Calculated properties

According to r2SCAN meta-GGA, LaFeNb2O7Br (P4/mmm) has a net magnetic moment of 0.34 μB per atom.
According to r²SCAN-L, YInRu2O7 (#74) (remark: not the ground state) has a net magnetic moment of 0.15 μB per atom.
According to r2SCAN meta-GGA, Hf2ReMn3 (#166) has a net magnetic moment of 0.72 μB per atom.
According to r²SCAN+rVV10, MnSe (#166) has a net magnetic moment of 0.00 μB per atom.
According to r2SCAN meta-GGA, SrNi4O8 (#166) has a net magnetic moment of 0.15 μB per atom.
At the LDA+U level, Sm2CN2O2 (#164) shows a net magnetic moment of 1.43 μB per atom.
At the rSCAN level, BaRuGeO6 (#149) shows a net magnetic moment of 0.22 μB per atom.
At the HSE12 level, Ag4Co (#72) shows a net magnetic moment of 0.44 μB per atom.
According to DFT (PBEsol), Ga4Fe4N (#139) has a net magnetic moment of 0.31 μB per atom.
According to TM, CrRh5 (#65) has a net magnetic moment of 0.14 μB per atom.
At the r2SCAN meta-GGA level, Co5CuAl4 (#123) (at p = 10 GPa) shows a net magnetic moment of 0.14 μB per atom.
According to r2SCAN meta-GGA, CrPt4 (#2) (under biaxial strain of -2.4% in the (100) plane) has a net magnetic moment of 0.00 μB per atom.
According to HSE06 hybrid DFT, HfTi2VO8 (#21) (under biaxial strain of +0.8% in the (100) plane) has a net magnetic moment of 0.08 μB per atom.
According to DFT (PBEsol), UAu2Ge2 (#139) (remark: not the ground state) has a net magnetic moment of 0.55 μB per atom.
At the HSE06 hybrid DFT level, RuTi2O6 (#149) (under biaxial strain of -0.75% in the (0001) plane) shows a net magnetic moment of 0.22 μB per atom.
At the rSCAN level, L10 MnNi shows a net magnetic moment of 0.00 μB per atom.
According to HSE06 hybrid DFT, 2H delafossite CuCrO2 (ε_biax = +1.5% in the (0001) plane, all other strains zero) has a net magnetic moment of 0.75 μB per atom.
According to TASK, Rb2TlTb3S6 (#12) (at p = 1 GPa) has a net magnetic moment of 1.50 μB per atom.
According to r²SCAN-L, CoPdNi3 (#44) has a net magnetic moment of 0.82 μB per atom.
According to HSE06+D3(BJ), VW3S2Se6 (P-6m2) has a net magnetic moment of 0.08 μB per atom.
At the DFT (PBEsol) level, Mn3AuN (#115) (under biaxial strain of -1.5% in the (110) plane) shows a net magnetic moment of 0.00 μB per atom.
At the DFT (PBEsol) level, CoPtPdCu (#99) (parallel magnetic moments) shows a net magnetic moment of 0.63 μB per atom.
At the DFT (PBEsol) level, KTmS2 (#166) shows a net magnetic moment of 0.50 μB per atom.
According to LAK, TiMoReS6 (#156) (with the lattice vectors of TiMoReSe6) (remark: doubtful) has a net magnetic moment of 0.07 μB per atom.
According to DFT (PBEsol), RbTiSe2 (#15) has a net magnetic moment of 0.25 μB per atom.
At the r²SCAN+rVV10 level, Fe3CuPtNi7 (#47) shows a net magnetic moment of 1.25 μB per atom.
According to PBEsol+SOC, Fe3Ni (R-3m) has a net magnetic moment of 2.12 μB per atom.
At the DFT-LDA level, C6H14Cl4CoP2 (#14) shows a net magnetic moment of 0.11 μB per atom.
At the r2SCAN meta-GGA level, Mo2Co5Ir (#38) shows a net magnetic moment of 0.41 μB per atom.
At the DFT (PBEsol) level, Fe5Mn6Ge (#71) (remark: doubtful) shows a net magnetic moment of 0.35 μB per atom.
According to DFT (PBEsol), Rb2UBr6 (#225) (under biaxial strain of +3% in the (001) plane) has a net magnetic moment of 0.22 μB per atom.
According to v2-sregTM, MnS (#119) has a net magnetic moment of 0.00 μB per atom.